crystal; case; theory; remark; reaction energy per additional molecule on increasing the coverage from 0 to 0.7 nm⁻² [eV]; reaction energy per additional molecule on increasing the coverage from 0.7 to 1.4 nm⁻² [eV]
SiOCH, modeled as methylated amorphous SiO2 with 2.8 Si-CH3 and 1.4 OH per nm²; inhibitor layer of acetylacetone (enol) (bound by Hacac + OH* → C5H7O2* + H2O), 1.45 nm² cell; optB88-vdW//r2SCAN+rVV10; "r2SCAN+rVV10 missed its lab check on layers' densities and losses; another form might fill its gaps; one patch of a glass that a learned potential made; the slab may have a lower form; this layer may not form"; -0.14; 1.12